DFT results

With PET-OMat-S (machine-learned potential), we obtain for a freestanding sheet of WMoSe3Te (+1.5% uniaxial strain along the shortest lattice vector) a ΔE vs. the undeformed cell of 2.036 meV/atom and a σ2D (uniaxial, tensile positive) of 1.302 N/m. With MACE-MPA-0 (machine-learned potential), we obtain for MnNiF4 (space group Cmmm) (+1.5% biaxial strain in the (100) plane) a ΔE vs. the undeformed cell of 4.389 meV/atom and a ⟨σ∥⟩ (tension positive) of 3.566 GPa. Calculations on wurtzite GaP (-0.75% (0001) biaxial strain) with PET-OMat-S (machine-learned potential) yield a ΔE vs. the undeformed cell of 1.352 meV/atom and a ⟨σ∥⟩ (tension positive) of -1.389 GPa. Calculations on Sr3GeS (space group P3m1) (+3% biaxial strain in the (0001) plane) with SevenNet-l3i5 (machine-learned potential) yield a ΔE vs. the undeformed cell of 11.48 meV/atom and a ⟨σ∥⟩ (tension positive) of 1.684 GPa. Calculations on Cd2Zn2S3Se (space group P3m1, No. 156) (uniaxial strain ∥ [0001]: +1.5%, transverse dimensions constant) with PBE+D4 yield a ΔE vs. the undeformed cell of 1.744 meV/atom and a uniaxial stress (+ tensile, − compressive) of 1.681 GPa. Calculations on Ga2AsSb (space group Pmc2_1, No. 26) (-2% [100] uniaxial strain) with SevenNet-0+D3(BJ) (machine-learned potential) yield a ΔE vs. the undeformed cell of 1.704 meV/atom and a uniaxial stress (+ tensile, − compressive) of -1.068 GPa. Calculations on Mo4S3Te5 (space group Pm, No. 6) (+3% (001) biaxial strain) with PBE+D3(BJ) yield a ΔE vs. the undeformed cell of 20.94 meV/atom and a ⟨σ∥⟩ (tension positive) of 5.068 GPa. Calculations on B20 FeSi (-2% (111) biaxial strain) with DFT-LDA yield a ΔE vs. the undeformed cell of 14.64 meV/atom and a ⟨σ∥⟩ (tension positive) of -11.47 GPa. Calculations on yttrium scandium aluminum nitride (Y2Sc4AlN7) (space group Imm2, No. 44) (+3% [100] uniaxial strain) with PET-OMAD-S (machine-learned potential) yield a ΔE vs. the undeformed cell of 11.04 meV/atom and a uniaxial stress (+ tensile, − compressive) of 9.873 GPa. Calculations on barium strontium titanium oxide (Ba2SrTi3O9) (space group P4mm, No. 99) (ε_biax = +1.5% in the (100) plane, all other strains zero) with rigid-ion Morse (force field) (remark: doubtful) yield a ΔE vs. the undeformed cell of 6.065 meV/atom and a ⟨σ∥⟩ (tension positive) of 4.949 GPa. Calculations on Nb3Si (space group I-4) (-2.25% biaxial strain in the (001) plane) with SevenNet-0 (machine-learned potential) yield a ΔE vs. the undeformed cell of 12.75 meV/atom and a ⟨σ∥⟩ (tension positive) of -5.675 GPa. With PET-MAD-S 1.6 (machine-learned potential), we obtain for SiGeO4 (space group I4_1md, No. 109) (-2% [001] uniaxial strain) a ΔE vs. the undeformed cell of 5.958 meV/atom and a uniaxial stress (+ tensile, − compressive) of -11.37 GPa.